First-principles data

compound, system, theory, remark, reaction threshold energy from thermochemistry at 0 K [eV]
dissociative electron attachment to gas-phase SiHFClBr yielding Br⁻ and SiHFCl, -, PBE0-D3(BJ)//ωB97X-D3(BJ), not checked against measurements, 0.76
gas-phase dissociative electron attachment e⁻ + Ni(C2Me2)(CO)3 → Ni(CO)3⁻ + MeC≡CMe, C2Me2: 2-butyne, B2GP-PLYP-D3(BJ)//ωB97X-D3(BJ), not checked against measurements; spin-contaminated, 0.16
the gas-phase dissociative electron attachment e⁻ + ZnMe(NEtMe) → ZnMe⁻ + NEtMe, -, r²SCAN-D4//ωB97X-D3(BJ), not checked against measurements, 2.08
dissociative electron attachment to gas-phase GaHI yielding I⁻ and GaH, -, r²SCAN-D4//ωB97X-D3(BJ), not checked against measurements, -1.01